formula	space group	case	method	remark	result
monoclinic HfO₂	P2₁/c	Ag on the Hf site (AgHf), net spin 0 μB at charge +1 and 1 μB at charge 0	HSE06 + one-dimensional multiphonon theory	one charge is never the lowest (negative U); the carrier changes its orbital on the way; one vibration describes it poorly; the host also self-traps holes; from an extrapolated curve; such values missed their lab check badly, and real capture can be far faster	direct multiphonon capture cross-section at 300 K (hole capture at charge 0) 6.6e-22 cm²; direct multiphonon capture cross-section at 450 K (hole capture at charge 0) 2e-20 cm²; direct multiphonon capture coefficient at 300 K (hole capture at charge 0) 4.4e-15 cm³/s; activation energy of the capture cross-section near 300 K (hole capture at charge 0) 0.25 eV
4H-SiC	P6₃mc	interstitial Fe (Feᵢ), net spin 2 μB at charge +2 and 3 μB at charge +1, in a metastable form at charge +2	DD-r²SCAN + one-dimensional multiphonon theory with HSE06 coupling	a lower electronic state was found; such values missed their lab check badly, and real capture can be far faster	direct multiphonon capture cross-section at 300 K (hole capture at charge +1) 7e-18 cm²
low quartz (SiO₂)	-	P on the O site (PO), net spin 1 μB at charge 0 and 0 μB at charge -1	HISS + one-dimensional multiphonon theory with HSE06 coupling	depends on where the coupling is taken; such values missed their lab check badly, and real capture can be far faster	direct multiphonon capture cross-section at 300 K (electron capture at charge 0) 1.8e-23 cm²
ZnGaInO₄	P2/m	vacancy–Al complex (VO–AlGa), with its cations ordered, on the O site with 1 Ga + 3 In neighbours at a mean 2.15 Å, net spin 1 μB at charge +1 and 0 μB at charge 0, in a metastable form at charge 0	DD-r²SCAN + one-dimensional multiphonon theory with HSE06 coupling	one charge is never the lowest (negative U); the pair isn't bound at some charges; near or past the s-wave limit, so it only shows fast capture; such values missed their lab check badly, and real capture can be far faster	direct multiphonon capture cross-section at 300 K (electron capture at charge +1) 2.8e-12 cm²
β-Si3N4	P63/m	interstitial H, net spin 1 μB at charge 0 and 0 μB at charge -1, in a metastable form at charge 0	DD-r²SCAN + one-dimensional multiphonon theory with HSE06 coupling	one charge is never the lowest (negative U); such values missed their lab check badly, and real capture can be far faster	direct multiphonon capture cross-section at 300 K (electron capture at charge 0) 3.6e-22 cm²
diamond cubic Si	-	vacancy–Bi complex (VSi–BiSi), net spin 2 μB at charge +1 and 1 μB at charge 0	r²SCAN + one-dimensional multiphonon theory with HSE06 coupling	the spin is unsure; may be a broken-symmetry spin state; such values missed their lab check badly, and real capture can be far faster	direct multiphonon capture cross-section at 300 K (hole capture at charge 0) 1.4e-14 cm²
beta-Ga₂O₃	C2/m	Ag on the Ga site (AgGa), on the Ga site with 6 O neighbours at a mean 2.00 Å, net spin 2 μB at charge 0 and 1 μB at charge -1	DD-r²SCAN + one-dimensional multiphonon theory with HSE06 coupling	the host also self-traps holes; other routes probably dominate; such values missed their lab check badly, and real capture can be far faster	direct multiphonon capture cross-section at 300 K (hole capture at charge -1) 1.9e-22 cm²
wurtzite AlN	P63mc	Cd on Al's site, net spin 2 μB at charge +1 and 1 μB at charge 0	r²SCAN + one-dimensional multiphonon theory with HSE06 coupling	other routes probably dominate; such values missed their lab check badly, and real capture can be far faster	direct multiphonon capture cross-section at 300 K (hole capture at charge 0) 4.6e-19 cm²
wurtzite GaN	-	H–vacancy complex (Hᵢ–Vac_Ga), net spin 2 μB at charge 0 and 1 μB at charge -1	HISS + one-dimensional multiphonon theory with HSE06 coupling	the spin is unsure; from an extrapolated curve; other routes probably dominate; such values missed their lab check badly, and real capture can be far faster	direct multiphonon capture cross-section at 300 K (hole capture at charge -1) 1e-17 cm²
zinc-blende SiGe	-	Hg on the Si site (HgSi), an ordered alloy, net spin 1 μB at charge -1 and 0 μB at charge -2	HISS + one-dimensional multiphonon theory with HSE06 coupling	other routes probably dominate; such values missed their lab check badly, and real capture can be far faster	direct multiphonon capture cross-section at 300 K (electron capture at charge -1) 1.4e-21 cm²
bixbyite In2O3	Ia-3	Al on In's site, on the In site with 6 O neighbours at a mean 2.18 Å, net spin 1 μB at charge +1 and 0 μB at charge 0, in a metastable form at charge +1	HSE06 + one-dimensional multiphonon theory	other routes probably dominate; such values missed their lab check badly, and real capture can be far faster	direct multiphonon capture cross-section at 300 K (electron capture at charge +1) 2.6e-18 cm²; direct multiphonon capture cross-section at 150 K (electron capture at charge +1) 4.7e-19 cm²; direct multiphonon capture cross-section at 450 K (electron capture at charge +1) 8.2e-18 cm²; direct multiphonon capture coefficient at 300 K (electron capture at charge +1) 6.6e-11 cm³/s; activation energy of the capture cross-section near 300 K (electron capture at charge +1) 0.08 eV